- reduced-density amorphous InGaZnO<sub>4</sub> (ρ = 5.24 g cm⁻³), O atom (bonded to 2 In and 1 Zn; 3.65 Å from the defect) at an O vacancy (charge 0; the missing O was bonded to 1 In, 1 Ga and 1 Zn; nearest metals Zn at 1.7 Å, In at 1.7 Å, Ga at 2.8 Å, In at 3.1 Å and Ga at 3.3 Å): HSE06 on r2SCAN geometries (remark: such values missed their lab check; a learned potential made the glass; the sign means little, as η is near 1) C_Q(¹⁷O) 4.72 MHz